Calculated properties

r2SCAN predicts that Ir1 Sc2 Y1 in Pnma has a mean Bader charge (Y) of 1.21 e, a mean Bader charge (Sc) of 1.07 e and a mean Bader charge (Ir) of -3.36 e.
r²SCAN+U predicts that LiMnO(AsO4) in P-1 has an elastic constant (C11) of 204 GPa, an elastic constant (C12) of 55.8 GPa, an elastic constant (C13) of 51.0 GPa, an elastic constant (C22) of 200 GPa, an elastic constant (C23) of 74.8 GPa and an elastic constant (C33) of 252 GPa.
r2SCAN gives Ga5 Ge1 Sr2 in Cmcm a mean Bader charge (Sr) of 1.36 e, a mean Bader charge (Ga) of -0.33 e and a mean Bader charge (Ge) of -1.07 e.
r²SCAN+rVV10 gives C12H14CoN4O5Se2 in P-1 a bulk over shear modulus of 3.02, a longitudinal sound speed of 3.68 km/s, a transverse sound speed of 1.76 km/s, a mean sound speed of 1.98 km/s, a Debye temperature of 268 K and a minimum lattice thermal conductivity of 0.83 W/(m K).
r2SCAN gives Al4 Fe1 Pd3 in P4/mmm a states at the Fermi level of 0.35 per eV per atom.
r2SCAN gives B2 O6 Sr1 Ti1 in R-3 a field gradient Vzz (O) of 5.57 ×10²¹ V/m², a field gradient's asymmetry (O) of 0.96, a quadrupole coupling size (O) of 3.45 MHz and a highest NQR line (O) of 0.918 MHz.
r²SCAN+U gives tetragonal double perovskite strontium iron niobate an electron mass (in the ab plane) of 3.0 m_e and an electron mass (along c) of 1.9 m_e.
r2SCAN predicts that In1 Mg5 Pt6 in Immm has a resistivity times mean free path along worst axis of 19.2 ×10⁻¹⁶ Ω m².
r²SCAN+rVV10 shifted to the HSE06 gap predicts that Mn1 Pu1 Rb1 S3 in Cmcm has a refractive index at long wavelengths of 2.22, an electronic permittivity of 4.93, a refractive index at 589 nm of 2.41, a birefringence at long wavelengths of 0.292, a birefringence at 589 nm of 0.463 and an onset of direct absorption at 1 per μm of 2.32 eV.
r²SCAN+U gives Ca2 Cu1 O6 Te1 in P21/c a nearest neighbours (Te–O) of 1.92 Å, a nearest neighbours (Cu–O) of 1.94 Å and a nearest neighbours (Ca–O) of 2.34 Å.
r²SCAN+rVV10 shifted to the HSE06 gap gives Br2 Cl2 Rb2 Sn1 in I4/mmm a refractive index at long wavelengths of 1.99, an electronic permittivity of 3.94, a refractive index at 589 nm of 2.24, a birefringence at long wavelengths of 0.137, a birefringence at 589 nm of 0.392 and an onset of direct absorption at 1 per μm of 1.91 eV.
r²SCAN+U gives F6 La1 Ti1 in Immm a hole mass (along c) of 12 m_e, a hole mass (along b) of 22 m_e and a hole mass (along a) of 24 m_e.
r²SCAN shifted to the HSE06 gap predicts that Mg2CdAs2 in P3m1 has a refractive index at long wavelengths of 3.38, an electronic permittivity of 11.4, a refractive index at 589 nm of 4.09, a birefringence at long wavelengths of 0.170, a birefringence at 589 nm of 0.401 and an onset of direct absorption at 1 per μm of 1.13 eV.
r2SCAN gives B2 Eu3 O6 in C2/c a mean Bader charge (Eu) of 1.59 e, a mean Bader charge (B) of 2.40 e and a mean Bader charge (O) of -1.60 e.
r2SCAN predicts that Cs2 Sb1 Tl3 in C2/c has a nearest neighbours (Tl–Sb) of 3.08 Å and a nearest neighbours (Cs–Tl) of 3.92 Å.
r²SCAN+rVV10 gives Co1 Pa1 Te2 in R3m an electron density of states mass of 5.7 m_e, an effective density of conduction states at 300 K of 3.4e+20 per cm³, a distance to the next conduction band of its spin of 0.14 eV, a distance to the conduction bottom of the other spin of 0.10 eV, a hole mass of 7.8 m_e and a hole density of states mass of 8.5 m_e.